DFT results

We ran r2SCAN on BaZrSi$_{2}$O$_{7}$ (C2, monoclinic) and found that its volume is 13.5 Å³/atom.
When MoPd$_{4}$Pt (P2/m, monoclinic) is calculated with r2SCAN, the volume is 15.0 Å³/atom.
We ran r2SCAN on TaVMn$_{2}$Ir$_{2}$Al$_{2}$ (P$\bar{4}$m2, tetragonal) and found that its volume is 13.4 Å³/atom.
We ran r²SCAN+U on KVF$_{4}$ (Pna2$_{1}$, orthorhombic) and found that its volume is 15.0 Å³/atom.
When MnCo5Zn6 (Immm) is calculated with r2SCAN, the volume is 12.4 Å³/atom.
We ran r2SCAN on barium gallate (P6$_{3}$, hexagonal) and found that its volume is 15.7 Å³/atom.
We ran r2SCAN on SrY2Ga6 (P6/mmm) and found that its volume is 22.2 Å³/atom.
We ran r2SCAN on CaLa$_{2}$Ni$_{6}$ (P6/mmm, hexagonal) and found that its volume is 18.6 Å³/atom.
When BaMg$_{2}$Pd$_{3}$ (P6/mmm, hexagonal) is calculated with r2SCAN, the volume is 20.7 Å³/atom.
We ran r²SCAN+U+rVV10 on Na$_{2}$MnSnCl$_{6}$ (R3, rhombohedral) and found that its volume is 24.9 Å³/atom.
We ran r2SCAN on Li4SmTb3Se8 (R-3m) and found that its volume is 23.6 Å³/atom.
When V$_{4}$Pd (Fmmm, orthorhombic) is calculated with r2SCAN, the volume is 13.6 Å³/atom.
When K$_{3}$Ce$_{2}$EuO$_{6}$ (C2/m, monoclinic) is calculated with r²SCAN+U, the volume is 17.6 Å³/atom.
When Ba2LuCmO6 (Fm-3m) is calculated with r2SCAN, the volume is 16.1 Å³/atom.
We ran r2SCAN on Ac2O2(SO4) (C2/c) and found that its volume is 15.1 Å³/atom.
We ran r2SCAN on CaAg$_{4}$Ga$_{2}$ (R$\bar{3}$m, rhombohedral) and found that its volume is 19.7 Å³/atom.